Calculations on RbNa2AgF8 (P-1) with r2SCAN yield a distance between the nearest silver and fluorine atoms of 1.92 Å, a nearest-neighbour F–F distance of 1.94 Å, a distance between the nearest sodium and fluorine atoms of 2.27 Å and a distance between the nearest rubidium and fluorine atoms of 2.81 Å.

Calculations on Ba4Au3Ge5 (P-6m2) with r2SCAN yield a distance between the nearest gold and germanium atoms of 2.58 Å, a nearest-neighbour Ge–Ge distance of 2.58 Å and a distance between the nearest barium and gold atoms of 3.51 Å.

With r2SCAN, we obtain for Na3Pd3In2 (P-62m) a distance between the nearest palladium and indium atoms of 2.80 Å and a nearest-neighbour Na–Na distance of 2.96 Å.

Calculations on LaY2In (I-4m2) with r2SCAN yield a distance between the nearest lanthanum and yttrium atoms of 3.44 Å and a distance between the nearest yttrium and indium atoms of 3.44 Å.

With r2SCAN, we obtain for Y3CSb (P4/mbm) a distance between the nearest yttrium and carbon atoms of 2.45 Å and a distance between the nearest yttrium and antimony atoms of 3.21 Å.

Calculations on CuMn2Fe3(PO4)6 (P1) with r2SCAN+U yield a distance between the nearest phosphorus and oxygen atoms of 1.50 Å, a distance between the nearest copper and oxygen atoms of 1.89 Å, a distance between the nearest iron and oxygen atoms of 1.89 Å and a distance between the nearest manganese and oxygen atoms of 1.96 Å.

Calculations on C12H8BrF3N2O3 (P-1) with r2SCAN+rVV10 yield a distance between the nearest carbon and hydrogen atoms of 1.08 Å, a distance between the nearest carbon and oxygen atoms of 1.21 Å, a distance between the nearest carbon and nitrogen atoms of 1.30 Å, a distance between the nearest carbon and fluorine atoms of 1.33 Å, a nearest-neighbour C–C distance of 1.38 Å and a distance between the nearest carbon and bromine atoms of 1.87 Å.

Calculations on Mg3Rh (P6_3cm) with r2SCAN yield a distance between the nearest magnesium and rhodium atoms of 2.65 Å.

Calculations on HfFeRhGa (F-43m) with r2SCAN yield a distance between the nearest iron and gallium atoms of 2.66 Å, a distance between the nearest hafnium and iron atoms of 2.66 Å and a distance between the nearest hafnium and rhodium atoms of 2.66 Å.

With r2SCAN, we obtain for Mg2Ga7Al2 (P-1) a distance between the nearest gallium and aluminum atoms of 2.61 Å, a nearest-neighbour Ga–Ga distance of 2.63 Å and a distance between the nearest magnesium and gallium atoms of 2.83 Å.

With r2SCAN+U, we obtain for AcFeIrO6 (P312) a distance between the nearest iridium and oxygen atoms of 1.93 Å, a distance between the nearest iron and oxygen atoms of 2.01 Å and a distance between the nearest actinium and oxygen atoms of 2.52 Å.

With r2SCAN+rVV10, we obtain for C7H7NS4W (P-1) a distance between the nearest hydrogen and carbon atoms of 1.08 Å, a distance between the nearest nitrogen and carbon atoms of 1.35 Å, a distance between the nearest carbon and sulfur atoms of 1.81 Å and a distance between the nearest tungsten and sulfur atoms of 2.14 Å.